First-principles data

Sn substituting for Pt in L11 PtCu in R-3m (12.5% Sn) was studied in hybrid DFT (HSE06), where its mean density of states in a window of roughly ±0.4 eV centred on E_F equals 0.263 states/eV per atom. A (110) slab of tetragonal BeH₂ (beryllium hydride) in I4̄2d (5.6 Å thick) was studied in DFT (LDA), where its VBM depth below vacuum equals 7.31 eV. Cu substituting for Au (site 2 of 3) in Ca2Au4AgAl3 in C222 (1 in 12) was studied in DFT (r2SCAN), where its lattice parameter along the a axis equals 6.213 Å, its b-axis lattice constant equals 6.065 Å, its cell parameter along the c axis equals 10.82 Å, its doped-site bond distance d_avg, averaged over the 4 nearest neighbours equals 2.501 Å and its relative change in volume per atom equals -1.051 %. Hf2AlN in R-3m was studied in DFT (r2SCAN), where its atomic volume equals 15.6 Å³ per atom. A neutral V_Co center in orthorhombic Hf₃Co₄Si₄ in Immm (simulation box of 33 atoms) was studied in DFT (r2SCAN), where its mean density of states in a window of roughly ±0.4 eV centred on E_F equals 0.578 states/eV per atom. A neutral Cr vacancy in Cr3N2 in R-3c (40-atom cell) was studied in DFT-PBEsol (remark: doubtful), where its mean radial displacement of the defect's first coordination shell (positive outward) equals 0.032 Å and its largest displacement magnitude among host-lattice atoms equals 0.071 Å. A (112̄0) slab of rhombohedral Pb₃CdS₂Se₂ in R3̄m (8.3 Å thick) was studied in SCAN+rVV10, where its electron affinity (EA) equals 3.43 eV. A (110) thin film of AgBSe₂ (about 8 Å thick, orientation given in the ordered crystal's axes, with tellurium in place of the outermost selenium) was studied in hybrid DFT (HSE06), where its electron affinity (EA) equals 3.58 eV. Within DFT (r2SCAN), a (100) slab of tetragonal Mg₂Sn₅ in P4/mbm (15.6 Å thick) is found to have a work function of 3.88 eV. Within HSE12+SOC, a (112̄0) slab of trigonal ordered GaP₀.₅Sb₀.₅ in P3m1 (8.1 Å thick) is found to have an electron affinity (EA) of 3.56 eV. Within DFT (r2SCAN), trigonal Ta₃TiC₂Sn₂ in P3m1 is found to have a mean density of states in a window of roughly ±0.4 eV centred on E_F of 0.459 states/eV per atom. A (110) slab of monoclinic Ti₃GaC in C2/m (11.8 Å thick) was studied in DFT-PBEsol, where its mean density of states in a window of roughly ±0.2 eV centred on E_F equals 0.809 states/eV per atom. Within LDA+U, a two-dimensional structure of orthorhombic copper germanate (1-layer) (remark: not the ground state) is found to have a max. atomic spin moment m_s of 0.638 μB. Within hybrid DFT (HSE06), Sn4MgZnO6 in Pm is found to have a calculated electronic band gap of 1.89 eV. Within DFT (LDA), a (100) slab of tetragonal UPd₂Ge₂ in I4/mmm (8.2 Å thick) (remark: not the ground state) is found to have a net magnetic moment μ of 0.53 μB/atom. A two-dimensional structure of monoclinic BiRhBr₆ in C2 (1-layer) was studied in HISS, where its VBM depth below vacuum equals 7.66 eV.